DFT results

According to PBEsol ΔSCF on r2SCAN+rVV10 geometries, a Cr atom (in CrHO3; bonded to 3 O, and to O of the surface) of the adsorbed product of the step O-CrO2Cl* + H2O → O-CrO2(OH)* + HCl (earlier: CrO2Cl2 binds at O-H and loses Cl as HCl) on hydroxylated α-cristobalite SiO<sub>2</sub>(101) (single silanols, 4.9 OH/nm²) (θ = 0.61 nm⁻²) (remark: not checked against measurements; the product may have lower forms; less sure, as electrons probably drifted into a level that the hole pulls down; less sure for a transition metal in a compound) has a Cr 2p3/2 XPS chemical shift vs. Cr bonded to 2 O and 2 Cl in CrO<sub>2</sub>Cl<sub>2</sub> vapor of -1.05 eV.